DFT results

Pb₂CaF₆ (Immm, No. 71) / r2SCAN / frequency of the lowest Γ-point optical mode (negative values denote imaginary frequencies) 58.40 cm^-1 / mean electronic dielectric constant ε_∞ 2.879 / n_∞ (orientational average) 1.697
rhombohedral aluminium carbide, -0.5% [11̄00] uniaxial strain / r2SCAN / frequency of the lowest Γ-point optical mode (negative values denote imaginary frequencies) 179.0 cm^-1 / lattice thermal conductivity at 300 K, averaged over x, y and z 29.51 W/m·K / lattice contribution to the thermal conductivity normal to the c axis at 300 K 30.28 W/m·K / c-axis component of the lattice thermal conductivity tensor at 300 K 27.97 W/m·K / isotopically pure lattice thermal conductivity κ_pure at 300 K, averaged over x, y and z 29.56 W/m·K
Al₃Ga₂Hf (P4̄m2, No. 115) / r2SCAN / frequency of the lowest Γ-point optical mode (negative values denote imaginary frequencies) 97.44 cm^-1
AuNbTa (P4/nmm, No. 129) / PBEsol / frequency of the lowest Γ-point optical mode (negative values denote imaginary frequencies) 75.86 cm^-1 / e-ph resistivity at 300 K (I ∥ ab) 20.20 μΩ-cm / phonon-limited electrical resistivity ρ_c at 300 K 24.57 μΩ-cm / electron-phonon coupling parameter 0.489 / electronic mean free path at T = 300 K 5.965 nm
In3Al2P3As2 (Imm2), +1% biaxial strain in the (001) plane / PBEsol / frequency of the lowest Γ-point optical mode (negative values denote imaginary frequencies) 46.10 cm^-1
Zn₂Pb₃Se₅ (R3m, No. 160), -1% isotropic strain within the (0001) plane / r2SCAN+rVV10 / frequency of the lowest Γ-point optical mode (negative values denote imaginary frequencies) 20.57 cm^-1
2H-germanium, +2.4% isotropic strain within the (112̄0) plane / PBEsol / frequency of the lowest Γ-point optical mode (negative values denote imaginary frequencies) 54.64 cm^-1
ZrMnCoGe (F-43m), on the lattice of TiMnCoGe / PBEsol / frequency of the lowest Γ-point optical mode (negative values denote imaginary frequencies) 253.0 cm^-1
dinickel boride (I4/mcm, No. 140), -2% isotropic strain within the (001) plane / HSE03 / frequency of the lowest Γ-point optical mode (negative values denote imaginary frequencies) 115.5 cm^-1
Ti2Cr (Cmcm) / HSE06 / frequency of the lowest Γ-point optical mode (negative values denote imaginary frequencies) 100.6 cm^-1
ordered Sn₀.₇₅Si₀.₂₅O₂ (Immm, No. 71) / rigid-ion Morse (force field) / frequency of the lowest Γ-point optical mode (negative values denote imaginary frequencies) 130.6 cm^-1
InPtRh₂ (P4/mmm, No. 123) / PET-OMat-S (machine-learned potential) / frequency of the lowest Γ-point optical mode (negative values denote imaginary frequencies) 100.1 cm^-1
TiV₂SiC₄ (P3m1, No. 156), +2.25% [0001] uniaxial strain / PBEsol / frequency of the lowest Γ-point optical mode (negative values denote imaginary frequencies) 89.37 cm^-1
L21 GaCo₂Ta, -2.4% isotropic strain within the (001) plane / PBEsol / frequency of the lowest Γ-point optical mode (negative values denote imaginary frequencies) 170.0 cm^-1
Ga₂AuLa₃ (P4/mmm, No. 123), -1.5% isotropic strain within the (001) plane / r2SCAN / frequency of the lowest Γ-point optical mode (negative values denote imaginary frequencies) 46.92 cm^-1
ZnCuAgSiSe₄ (I4̄, No. 82), +1% isotropic strain within the (100) plane / PET-MAD-S 1.6 (machine-learned potential) / frequency of the lowest Γ-point optical mode (negative values denote imaginary frequencies) 47.23 cm^-1